Simulation summary

aluminum arsenide, complex of a beryllium-for-aluminum substitution and an oxygen-for-arsenic substitution, charge 0, atom: Be with 3 As at 2.21 Å, part of the defect / r2SCAN ΔSCF (remark: such values missed their lab check, which had only other elements; one k-point can split like atoms by about 0.3 eV; functionals differ on Be's initial-state shifts) / initial-state part of the Be 1s shift (relative to Be on Al's site at charge -1) 0.57 eV / final-state (screening) part of the Be 1s shift (relative to Be on Al's site at charge -1) 0.22 eV
gallium nitride, complex of a beryllium-for-gallium substitution and a germanium-for-gallium substitution, charge 0, atom: Be with 4 N at 1.79 to 1.93 Å, part of the defect / r2SCAN ΔSCF (remark: such values missed their lab check, which had only other elements; functionals differ on Be's initial-state shifts) / initial-state part of the Be 1s shift (relative to Be on Ga's site at charge -1) 0.47 eV / final-state (screening) part of the Be 1s shift (relative to Be on Ga's site at charge -1) 0.05 eV